Simulation summary

Crystal, System, Theory, Remark, Result
C2H5* + O* → CH3CH* + OH* on Mo(110), -, r²SCAN+rVV10//rev-vdW-DF2, not checked against measurements, reaction energy with each species adsorbed separately 0.79 eV
α-cristobalite SiO2(101) with 4.9 single silanols per nm², "reaction O-H* + HfCp(NMe2)3 → O-Hf(NMe2)3* + CpH (first ligand exchange), 1.63 nm² cell", ωB97M-V//r²SCAN+rVV10, not checked against measurements; other bonds change too, "reaction energy after desorption of the gaseous product, relative to the separated reactants -2.13 eV; reaction energy from separated reactants to adsorbed products, before desorption -1.43 eV"
cyclo[C(CHC)CCCHCH]* → CCHCHC(C)CHC* on Ru(0001), -, r²SCAN+rVV10//rev-vdW-DF2, not checked against measurements, reaction energy with each species adsorbed separately -0.90 eV